First-principles data

We ran transition-state theory on optB88-vdW//r2SCAN+rVV10 on bis(cyclopentadienyl)cobalt adsorbed on bare Ru(0001) (1.01 nm² cell) (remark: not checked against measurements) and found that its Arrhenius activation energy of molecular desorption at 250 °C is 1.52 eV, its common logarithm of k_des in s⁻¹ for the molecularly adsorbed species leaving intact at 150 °C is -1.2, its common logarithm of k_des in s⁻¹ for the molecularly adsorbed species leaving intact at 250 °C is 2.3, its common logarithm of k_des in s⁻¹ for the molecularly adsorbed species leaving intact at 350 °C is 4.6 and its common logarithm of k_des in s⁻¹ for the molecularly adsorbed species leaving intact at 450 °C is 6.2.
We ran r2SCAN+rVV10//rev-vdW-DF2 on the surface dissociation step CH2CH* + * → CH2C* + H* on Al/Rh-terminated RhAl(110) (remark: the same calculation in rev-vdW-DF2 missed its lab check) and found that its activation energy from the adsorbed reactant is 0.53 eV.
When the reaction Al(CH3)2* + F* → Al vacancy + AlF(CH3)2(g) at a top Al atom (originally bonded to 3 F and 3 O) on α-Al2O3(0001) slab with a fluorinated surface holding 10.2 F per nm² (reconstructed surface, 1.37 nm² cell) is calculated with HSE06-D3(BJ)//r2SCAN+rVV10 (remark: not checked against measurements; a state may be metastable; the starting site has a lower form; the surface has many rebuilt forms, and lower ones may exist), the energy cost of releasing the etch product from the surface into the gas phase is 3.27 eV.
We ran LDA on wurtzite-type GaN with calcium substituted on 25% and titanium on 25% of the cation sites (zero external stress, random alloy modelled by one Ga24Ca12Ti12N48 SQS) (remark: not checked against measurements) and found that its static dielectric constant perpendicular to c at fixed strain is 12.57 and its ε33^S (static) is 14.80.
We ran r2SCAN on r2SCAN+rVV10 geometries on the reaction Si-C + HBr → Si-Br + H-C of one molecule with one Si-C bond in hydrogenated amorphous SiCN with 39 atomic percent hydrogen (simulated as Si36N22C28H54) (for one 1.92 Å Si–C bond selected for low transition-state energy, attacked Si coordinated by 2 N and 2 C, leaving C by 1 H and 3 Si, at 93°, 102° and 146° to the breaking bond) (remark: not checked against measurements; the glass is a bond-switching model) and found that its energy of the unreacted molecule adjacent to the bond vs. the isolated molecule and guest-free glass is -0.25 eV.
When the reaction Zn(dmap)* → Zn* + dmap* on Ni(111) (dmap: 1-dimethylamino-2-propoxide) is calculated with harmonic transition-state theory on RPBE//rev-vdW-DF2, the log10 of the forward rate constant in s⁻¹ at 200 °C is 6.7, the log10 of the forward rate constant in s⁻¹ at 300 °C is 7.8, the log10 of the forward rate constant in s⁻¹ at 400 °C is 8.6 and the log10 of the backward rate constant in site⁻¹ s⁻¹ at 300 °C and unit coverages is 9.9.
We ran r2SCAN on HSE06 geometries on a C(O) center in monoclinic HZO [Pc] (polar orthorhombic phase, Hf and Zr in alternate (001) planes, charge +1, spin 1/2, on the O site with 2 Hf and 2 Zr at a mean 2.19 Å, about C1 symmetry, nucleus: O with 2 Zr at 2.04 to 2.18 Å and 1 Hf at 2.10 Å, 2.72 Å from the atom with the most spin) (remark: this charge is never the stable one) and found that its electric quadrupole interaction constant eQV_zz/h of O-17 is 1.32 MHz and its Voronoi spin population of the atom is 0.035 electrons.
When an O atom (bonded to 3 In and 1 Zn at 2.08 to 2.37 Å) in amorphous In-Ga-Zn-O (In:Ga:Zn = 4:2:3) (quenched structure 2, no defects) is calculated with HSE06 on r2SCAN geometries (remark: such values missed their lab check; a learned potential made the glass), the electric quadrupole coupling constant C_Q of the O-17 nucleus is 3.60 MHz.
We ran scalar-relativistic CCSD(T) on an isolated system of one neutral nitrogen atom and one neutral aluminum atom (collision treated classically, repulsive wall only, lowest state found, as a function of relative translational energy) (remark: not checked against measurements) and found that its cross section for momentum transfer at an energy of 100 eV is 1.85 Å², its cross section for momentum transfer at an energy of 300 eV is 0.922 Å², its cross section for momentum transfer at an energy of 1000 eV is 0.392 Å² and its cross section for momentum transfer at an energy of 3000 eV is 0.146 Å².
We ran ωB97M-V//PBE0-D3(BJ) on the gas-phase reaction Ni(dmamp)2 + NH3 → Ni(NH2)(dmamp) + Hdmamp (dmamp: 1-dimethylamino-2-methyl-2-propoxo) (remark: not checked against measurements; a ground state's spin is unsure) and found that its ΔH(298 K) of reaction is 118.5 kJ mol⁻¹, its Gibbs energy change on reaction at 298 K and 1 bar is 89 kJ mol⁻¹, its Gibbs energy change on reaction at 500 K and 1 bar is 69 kJ mol⁻¹ and its Gibbs energy change on reaction at 700 K and 1 bar is 49 kJ mol⁻¹.
We ran r2SCAN + Boltzmann transport on titanium tin carbide MAX phase [P63/mmc] (remark: this method missed its lab check) and found that its phonon-limited electrical resistivity along a at 373 K is 14.7 uOhm cm, its c-axis phonon-limited resistivity at 373 K is 36.7 uOhm cm and its ρph,avg at 373 K (average over directions) is 18.4 uOhm cm.
We ran r2SCAN on r2SCAN+rVV10 geometries on a Si atom (bonded to 3 H and N, and to O of the surface) of intact adsorbed SiH3(NiPr2) on hydroxylated m-HfO2(-111) slab with 2.3 singly coordinated and 2.3 bridge-bonded OH groups per nm² of surface (adsorbed at a surface density of 0.76 × 10¹⁴ per cm²) and found that its Bader charge on Si in the ground state is 2.87 e, its Q_Bader of Si (final state, incl. core-hole charge) is 2.35 e and its Bader electrons gained by the adsorbate upon core-hole creation (overestimates the charge transfer) is 0.33.
We ran scalar-relativistic r2SCAN on an isolated system of one neutral oxygen atom and one neutral zirconium atom (lowest state found, V(r)/(Z_1Z_2e²/4πε_0r)) (remark: not checked against measurements) and found that its V(r)/[Z₁Z₂e²/(4πε₀r)] at a separation of 0.15 Å is 0.343, its V(r)/[Z₁Z₂e²/(4πε₀r)] at a separation of 0.2 Å is 0.269, its V(r)/[Z₁Z₂e²/(4πε₀r)] at a separation of 0.25 Å is 0.213, its V(r)/[Z₁Z₂e²/(4πε₀r)] at a separation of 0.3 Å is 0.168, its V(r)/[Z₁Z₂e²/(4πε₀r)] at a separation of 0.35 Å is 0.133 and its V(r)/[Z₁Z₂e²/(4πε₀r)] at a separation of 0.4 Å is 0.107.
When thermal ALD of iridium films on Ir(111) from IrH(PF3)4, with O2 as the second reactant (doses: 10 Pa for 2 s then 100 Pa for 10 s, with 5 s purges) is calculated with a mean-field microkinetic model on RPBE//rev-vdW-DF2 (worse than guessing on published processes) (remark: this model missed its lab check; etching; that may be false, as this functional puts deposition too far uphill; etching may be this functional's error), the net areal density of Ir atoms added per cycle at 100 °C is -40 atoms/nm², the net areal density of Ir atoms added per cycle at 200 °C is -1300 atoms/nm², the net areal density of Ir atoms added per cycle at 300 °C is -12000 atoms/nm² and the net areal density of Ir atoms added per cycle at 400 °C is -49000 atoms/nm².
We ran r²SCAN on an In atom (bonded to 5 O; 3.59 Å from the defect) at an O vacancy holding two H (charge +2; as one H on metal and a hydroxyl; the missing O was bonded to 1 In and 3 Zn; nearest metals Zn at 1.8 Å, In at 2.0 Å, Zn at 2.4 Å, Zn at 2.4 Å and In at 3.6 Å) in amorphous In-Ga-Zn-O (In:Ga:Zn = 5:1:6) (remark: not checked against measurements; a learned potential made the glass; includes a lasting rearrangement of the glass; without the cell's charged background, about 0.2 eV higher per unit of positive charge; with the core hole its sign may differ) and found that its initial-state chemical shift of the In 1s binding energy from its mean in the defect-free film is 0.10 eV and its initial-state contribution to the In 1s binding energy shift, referenced to the same atom with no defect present is 0.11 eV.
When H2 adsorbed on Cu2O(100) with 5.6 bridging OH per nm² (a model of copper's native oxide), carrying the product of O-H* + MoCl5 → O-MoCl4* + HCl (surface cell area 1.43 nm²) is calculated with HSE06-D3(BJ)//r2SCAN+rVV10 (remark: not checked against measurements; its electronic state is in doubt), the E_ads of the molecule (negative = bound) is -0.10 eV.